bare Mo(110) slab, Mo atom (in F4Mo; bonded to 4 F, and to Mo of the surface) of reacted MoF6 (split into F4Mo (on Mo) and 2 × F (on Mo)), coverage 0.89 per nm² by r²SCAN+rVV10 (remark: other products may be lower) => min. Mo-F bond distance 1.87 Å, length of the longest molybdenum–fluorine bond 2.01 Å, Mo–Mo bond length to the surface 2.46 Å, height h above the top non-H atom of the adsorbate-free slab 2.1 Å
CH3C(C)NC on Co/Si-terminated CoSi(100) by rev-vdW-DF2 => shortest C-Co distance (adsorbate C, surface Co) 1.79 Å, shortest C-Si distance (adsorbate C, surface Si) 1.83 Å, longest C-N bond length in the adsorbate 1.41 Å, longest C–C bond in the adsorbed species 1.51 Å, adsorbate C–H bond length 1.10 Å
clean Si(001)-(2×1) surface, band of the As-H stretch of AsH2 bonded to Si (the lower in wavenumber of 2 such; one mode per cell) at the reacting site after the step AsH3(g) → AsH2* + H* (at neighbouring atoms of two dimers in one row (bare Si and bare Ge)), 2.4 nm² cell by PBEsol (remark: not checked against measurements; the product may have lower forms) => IR intensity per cell with the field normal to the surface 4.8 km/mol
amorphous In-Ga oxide (In:Ga = 3:1), Ga atom (with a share of the trapped electrons; neighbours O at 1.85, 1.88 and 1.93 Å; nearest metal In at 2.56 Å; 4.25 Å from the defect) at interstitial H (charge -1; as a hydroxyl; nearest metals In at 2.7 Å, In at 2.7 Å, In at 2.7 Å, Ga at 2.8 Å and In at 3.2 Å) by r2SCAN (remark: a learned potential made the glass; metals trap two of the electrons, and in HSE06 such forms are almost never as stable as charge +1; includes a lasting rearrangement of the glass) => number of s electrons gained within the atom's sphere on introducing the defect 0.07
gas-phase dissociative ionization e⁻ + GeH2(NMe2)2 → GeH(NMe2)2⁺ + H + 2 e⁻ by B2GP-PLYP-D3(BJ)//ωB97X-D3(BJ) (remark: not checked against measurements) => 0 K thermochemical limit for the reaction 9.09 eV
O vacancy in low-density a-InGaZnO4 (density 4.75 g/cm³), 168-atom sample no. 8 by DD-PBE0 (remark: a learned potential made the glass; not checked against measurements; corrected for the glass's own relaxation; a lower path may be missing) => minimax barrier for long-range diffusion starting at the lowest-energy site, charge state +2 1.59 eV
interstitial oxygen in amorphous indium gallium zinc oxide (In:Ga:Zn = 3:1:1), at a site where it rests at charge 0 as a peroxide ion, with O bonded to Ga at 1.89 Å, In at 2.23 Å, and O bonded to Zn at 2.03 Å, In at 2.24 Å, Fermi level at the conduction band minimum, against ½O2 by HSE06 (remark: a learned potential made the glass; not checked against measurements, and a related check on crystals missed; one site in one model) => formation energy of the defect in the 0 charge state 0.55 eV, formation energy of the defect in the -2 charge state -0.37 eV
amorphous In-Ga-Zn-O (In:Ga:Zn = 2:1:1), O atom (bonded to 2 In and 1 Ga; 3.38 Å from the defect) at interstitial H (charge -1; as H on metal; nearest metals In at 1.9 Å, In at 1.9 Å, In at 2.9 Å, Zn at 3.3 Å and Ga at 3.4 Å) by LAK on r²SCAN geometries (remark: such values missed their lab check; a learned potential made the glass; usually not the lowest form at this charge) => ¹⁷O C_Q 2.91 MHz
4H-SiC (P63mc), vacancy-Si pair (V_C–Si_C), 4H polytype, charge -1, spin 1/2, on the quasi-cubic site of C and the quasi-cubic site of C, about C1 symmetry, nucleus: C with 4 Si at 1.86 to 1.90 Å, 4.79 Å from the atom with the most spin by r²SCAN on HSE06 geometries (remark: in a test radical the isotropic part was over 25% off the all-electron value) => A_iso(¹³C) 14.3 MHz, axial component b of the carbon-13 hyperfine tensor (A∥ = a + 2b) 2.01 MHz
Al-site Rh at the coincidence interface of RhAl(110) on O-terminated α-quartz SiO2(0001), one antisite atom per 1.25 nm², matched at 10:6 surface cells, rotated by 0°, SiO2 strained by 0.9% and -1.1% by RPBE (remark: the same calculation in r2SCAN missed its lab check; an idealized interface, with no sites tried inside the SiO2; the partner has distorted; the conductor would break within itself first; the fracture surfaces are metastable; the bare oxygen-rich face may have a lower form) => Rice–Wang ΔW_sep per antisite atom (RhAl fracture surface, < 0 embrittling) -2.07 eV
tetragonal (P42/nmc) Hf0.5Zr0.5O2 with Gd on 3.12% of the cation sites, Ga on 3.12% of the cation sites and compensating vacancies on 1.56% of the O sites, stress-free, one quasi-random Hf15Zr15GdGaO63 cell by r²SCAN+rVV10 (remark: the tetragonal cell is distorted, and is tetragonal only on average) => density (ρ) 8.194 g/cm³, ω_eff of the polar phonons 199 1/cm
non-crystalline SiO2 with 4.1 surface OH per nm², reaction O-H* + O-HfBr3* → (O)2HfBr2* + HBr (later ligand exchange; following O-H* + HfBr4 → O-HfBr3* + HBr; the grafted Hf is bonded to one O and one OH of the surface), 1.45 nm² cell by HSE06-D3(BJ)//r²SCAN+rVV10 (remark: not checked against measurements; one patch of a glass that a learned potential made) => ΔE to the non-interacting products (reaction energy) 0.88 eV, best-site reaction energy, products separated 0.75 eV, ΔE_rxn (adsorbed products, before desorption) 0.42 eV, desorption energy of the gaseous product 0.46 eV